Simulation summary

ZrO2 in non-crystalline form, reaction Zr-O + NH3 → Zr-NH2 + H-O of one molecule with one Zr-O bond, single 2.02 Å bond picked for low TS energy, attacked Zr 6-fold coordinated by O, leaving O 3-fold coordinated by Zr with its other bonds at 130° and 132° to this one
functional: transition-state theory on r²SCAN+rVV10
remark: not checked against measurements; a learned potential made the glass; other bonds change too; may be several orders of magnitude too high; the search is unsure in glasses with a metal; the attacked bond doesn't fully break; no tunnelling or back reaction
log10 of the rate per bond in s⁻¹ (in equilibrium with the gas at 1 bar, 25 °C): -4.0

fluorosilicate glass (SiOF) with 7 atomic percent fluorine (model composition Si36F8O68), reaction Si-O + NH3 → Si-NH2 + H-O of one molecule with one Si-O bond, for one representative 1.62 Å Si–O bond, attacked Si coordinated by 4 O, leaving O by 2 Si, Si–O–Si angle 142°
functional: transition-state theory on r²SCAN+rVV10
remark: not checked against measurements; the glass is a bond-switching model; other bonds change too; no tunnelling or back reaction
log10 of the rate per bond in s⁻¹ (in equilibrium with the gas at 1 bar, 400 °C): -6.7
log10 of the rate per bond in s⁻¹ (in equilibrium with the gas at 1 bar, 900 °C): -1.7

TiSi2O6 in non-crystalline form, reaction Ti-O + H2O → Ti-OH + H-O of one molecule with one Ti-O bond, one site chosen for a low-lying TS, d(Ti–O) = 1.75 Å, ∠Ti–O–Ti = 99°, 4 O on the attacked Ti, 2 Ti on the leaving O
functional: transition-state theory on r²SCAN+rVV10
remark: not checked against measurements; a learned potential made the glass; other bonds change too; the search is unsure in glasses with a metal; the attacked bond doesn't fully break; counted from a lower form of the glass; no tunnelling or back reaction
log10 of the rate per bond in s⁻¹ (in equilibrium with the gas at 1 bar, 400 °C): 6.3
log10 of the rate per bond in s⁻¹ (in equilibrium with the gas at 1 bar, 900 °C): 6.5

SiOCN (amorphous, 11 at% H, model formula Si40O40N18C10H14), reaction Si-C + NH3 → Si-NH2 + H-C of one molecule with one Si-C bond, at one 1.98 Å bond picked for a low transition state and for a low product, with the attacked Si bonded to 2 O, 1 N and 1 C, and the leaving C to 2 H and 2 Si at angles of 97°, 109° and 140° to the bond
functional: transition-state theory on r²SCAN+rVV10
remark: not checked against measurements; the glass is a bond-switching model; other bonds change too; rough, as the saddle's unstable mode wasn't resolved; no tunnelling or back reaction
log10 of the rate per bond in s⁻¹ (in equilibrium with the gas at 1 bar, 400 °C): 2.7
log10 of the rate per bond in s⁻¹ (in equilibrium with the gas at 1 bar, 900 °C): 3.8

Al2O3 in non-crystalline form, reaction Al-O + H2 → Al-H + H-O of one molecule with one Al-O bond, attack at Al 5-fold coordinated by O, leaving O 3-fold coordinated by Al at 118° and 148° to the reacting bond, one 1.83 Å bond chosen for low TS and product energies
functional: transition-state theory on r²SCAN+rVV10
remark: not checked against measurements; a learned potential made the glass; other bonds change too; may be several orders of magnitude too high; the search is unsure in glasses with a metal; includes a lasting rearrangement of the glass; no tunnelling or back reaction
log10 of the rate per bond in s⁻¹ (in equilibrium with the gas at 1 bar, 25 °C): -4.1

a-Si:H with 10 at.% H (H12Si108 model), reaction Si-H + H2 → Si-H + H2 of one molecule with one Si-H bond, at one 1.49 Å bond picked as typical, with the attacked Si bonded to 1 H and 3 Si, and the leaving H to 1 Si
functional: transition-state theory on r²SCAN+rVV10
remark: not checked against measurements; a learned potential made the glass; other bonds change too; some cells of the glass have a lower form; no tunnelling or back reaction
log10 of the rate per bond in s⁻¹ (in equilibrium with the gas at 1 bar, 400 °C): -11.8
log10 of the rate per bond in s⁻¹ (in equilibrium with the gas at 1 bar, 900 °C): -3.8

Hf2Si2O5N2 in non-crystalline form, reaction Si-N + H2O → Si-OH + H-N of one molecule with one Si-N bond, N bound to 3 Si is displaced from Si with 2 O and 2 N ligands, at a single representative 1.69 Å bond forming Si–N–Si angles of 120° and 151°
functional: transition-state theory on r²SCAN+rVV10
remark: not checked against measurements; a learned potential made the glass; other bonds change too; the search is unsure in glasses with a metal; the attacked bond doesn't fully break; no tunnelling or back reaction
log10 of the rate per bond in s⁻¹ (in equilibrium with the gas at 1 bar, 400 °C): -9.7
log10 of the rate per bond in s⁻¹ (in equilibrium with the gas at 1 bar, 900 °C): -1.8

amorphous Al3O3N, reaction Al-N + H2O → Al-OH + H-N of one molecule with one Al-N bond, at one 1.82 Å bond picked as typical, with the attacked Al bonded to 2 O and 2 N, and the leaving N to 4 Al at angles of 106°, 115° and 127° to the bond
functional: transition-state theory on r²SCAN+rVV10
remark: not checked against measurements; a learned potential made the glass; other bonds change too; the search is unsure in glasses with a metal; the attacked bond doesn't fully break; no tunnelling or back reaction
log10 of the rate per bond in s⁻¹ (in equilibrium with the gas at 1 bar, 400 °C): -9.1
log10 of the rate per bond in s⁻¹ (in equilibrium with the gas at 1 bar, 900 °C): -3.3